an isolated pair of neutral F and Cr atoms, lowest electronic state found, head-on collision, by centre-of-mass energy; scalar-relativistic LDA (remark: not checked against measurements); distance of closest approach (at 1 eV) 1.282 Å; distance of closest approach (at 3 eV) 1.242 Å; distance of closest approach (at 10 eV) 1.142 Å; distance of closest approach (at 30 eV) 0.976 Å; distance of closest approach (at 100 eV) 0.747 Å; distance of closest approach (at 300 eV) 0.563 Å